Crystal  Symmetry  Case  Method  Remark  Result
beta-Ga2O3  -  iron on the gallium site, Wyckoff position 4i, 6-fold coordinated by O, average bond length 2.00 Å  DD-RSH-CAM  -  nearest-neighbor Fe-O distance (charge state +3) 1.91 Å; Fe displacement from the ideal lattice site, charge state +3 0.20 Å; nearest-neighbor Fe-O distance (charge state +2) 1.92 Å; Fe displacement from the ideal lattice site, charge state +2 0.22 Å; nearest-neighbor Fe-O distance (charge state 0) 1.95 Å; Fe displacement from the ideal lattice site, charge state 0 0.02 Å
hexagonal GeO2  -  iron on the germanium site  DD-RSH-CAM  -  nearest-neighbor Fe-O distance (charge state +2) 1.73 Å; Fe displacement from the ideal lattice site, charge state +2 0.05 Å; nearest-neighbor Fe-O distance (charge state +1) 1.76 Å; Fe displacement from the ideal lattice site, charge state +1 0.30 Å; nearest-neighbor Fe-O distance (charge state 0) 1.80 Å; Fe displacement from the ideal lattice site, charge state 0 0.11 Å
tetragonal BaTiO3  P4mm  interstitial Fe  DD-RSH-CAM  the perfect host is probably unstable at 0 K; this charge state isn't settled  nearest-neighbor Fe-O distance (charge state +4) 1.78 Å; nearest-neighbor Fe-O distance (charge state +3) 1.81 Å; nearest-neighbor Fe-O distance (charge state +2) 1.95 Å; nearest-neighbor Fe-O distance (charge state +1) 1.94 Å; nearest-neighbor Fe-O distance (charge state 0) 1.93 Å
cuprite (Cu2O)  -  iron interstitial defect  DD-RSH-CAM  the guest may have taken a host atom's site; this charge state isn't settled  nearest-neighbor Fe-O distance (charge state +2) 1.88 Å
ordered Hf0.5Zr0.5O2  P-1, No. 2  iron interstitial defect, atomically ordered alloy  DD-RSH-CAM  -  nearest-neighbor Fe-O distance (charge state +4) 1.78 Å; nearest-neighbor Fe-O distance (charge state +3) 1.81 Å; nearest-neighbor Fe-O distance (charge state +2) 1.96 Å; nearest-neighbor Fe-O distance (charge state +1) 1.98 Å; nearest-neighbor Fe-O distance (charge state 0) 1.99 Å; nearest-neighbor Fe-O distance (charge state -2) 1.98 Å
ZnInGaO4  R3m  interstitial Fe  r2SCAN  the guest may have taken a host atom's site  nearest-neighbor Fe-O distance (charge state +3) 1.85 Å
ZnO  -  iron interstitial defect  DD-RSH-CAM  this charge state isn't settled  nearest-neighbor Fe-O distance (charge state +3) 1.83 Å; nearest-neighbor Fe-O distance (charge state +2) 1.90 Å
α-quartz SiO2  -  iron on the silicon site  HSE06  -  nearest-neighbor Fe-O distance (charge state -2) 1.94 Å; Fe displacement from the ideal lattice site, charge state -2 0.16 Å
MgO  -  iron on the magnesium site  HSE06  -  nearest-neighbor Fe-O distance (charge state -1) 2.22 Å; Fe displacement from the ideal lattice site, charge state -1 0.00 Å